Calculated properties

* FeCo₁₄Ge in P4/mmm, tetragonal, neutral cobalt vacancy defect (Vac_Co) (site 2 of 5), 32-atom cell: r2SCAN meta-GGA density of states within about 0.4 eV of the Fermi energy 0.813 states/eV per atom, spin polarisation near the Fermi level -67.12 %, total magnetic moment per cell 52.21 μB, largest local magnetic moment (spin contribution) 2.827 μB
* Mg2STe in I-42d, (110) surface, 8.6 Å film: HSE06 hybrid DFT computed band gap 3.4 eV
* WIr₂Al in P4/mmm, tetragonal: PET-MAD-S 1.6 (machine-learned potential) C44 169.3 GPa, Voigt-Reuss-Hill Poisson ratio ν_VRH 0.239, longitudinal wave speed cL in a polycrystal 5.010 km s⁻¹, isotropic aggregate VS 2.936 km s⁻¹, Debye temperature from elastic constants 399.8 K
* TaNb₂Si₂ in P4/mbm, tetragonal: PET-OMAD-S (machine-learned potential) G_VRH 100.5 GPa, Young's modulus (Voigt–Reuss–Hill average) 254.8 GPa, C11 324.0 GPa, C12 128.8 GPa, C13 123.6 GPa, C33 260.6 GPa
* Zr₆C₂N in P4₂/mnm, tetragonal, (100) face, 10.8 Å film: r2SCAN meta-GGA computed band gap 0.0 eV
* Nb2W2S7Te in P3m1, Ta substituting for W (site 2 of 2), 1 in 6: rVV10 density of states within about 0.4 eV of the Fermi energy 0.529 states/eV per atom
* CrFeSi in F-43m, cubic: SevenNet-0 (machine-learned potential) frequency of the lowest Γ-point optical mode (negative values denote imaginary frequencies) 171.8 cm^-1
* PdTl₂F₆ in P-3m1, trigonal, lead-on-thallium substitution (Pb_Tl), 1 in 6: HSE06 hybrid DFT substitutional energy -0.3 eV
* NiAs-type MgTe in P63/mmc, Y substituting for Mg, 1 in 18: GGA-PBEsol computed widest gap in the density of states around EF 0.828 eV, computed energy separation between the highest filled and lowest empty states 0.000 eV; vs experiment: undoped MgTe (zincblende, F-43m): band gap = 3.4 eV (direct, low temperature)
* Pt₄Pd₃Sb in I4/mmm, tetragonal, (100) face, 9.9 Å film: r2SCAN meta-GGA E_vac − EF 5.1 eV
* Ag3Hg2In3Te8 in P-4: M06-2X computed widest gap in the density of states around EF 3.024 eV, computed energy separation between the highest filled and lowest empty states 3.024 eV
* FeRu2B3 in R32: r2SCAN meta-GGA mass density 8.506 g cm⁻³, mean nearest-neighbor separation 2.112 angstrom, a 4.842 angstrom, lattice parameter c 8.377 angstrom, average distance between Ru and its 6 nearest neighbours 2.145 angstrom, average distance between Fe and its 6 nearest neighbours 2.114 angstrom